Task: estimate the r²SCAN+rVV10//rev-vdW-DF2 result for CH$_{3}$CH$_{2}$CH/γ-TiAl(110) (Al-terminated) (remark: the same calculation in rev-vdW-DF2 missed its lab check; the slab's lower magnetic state isn't used).
Answer: formation energy (against CH4(g) and H2(g)) 2.05 eV